crystal & case & theory & remark & initial-state Zn 1s binding-energy shift (relative to its element's mean in the defect-free film) [eV] & initial-state Zn 1s binding-energy shift (relative to the same atom without the defect) [eV] \\
\hline
non-crystalline InGaZnO$_4$ formed by cooling at 270 kelvin per picosecond & Zn atom (bonded to 4 O; 3.54 Å from the defect) at an O vacancy holding two H (charge 0; as two H on metals; the missing O was bonded to 1 In, 1 Ga and 2 Zn; nearest metals Ga at 1.8 Å, Zn at 2.0 Å, In at 2.2 Å, Zn at 2.3 Å and In at 3.6 Å) & r2SCAN meta-GGA & not checked against measurements; a learned potential made the glass; with the core hole its sign may differ & 0.18 & 0.02 \\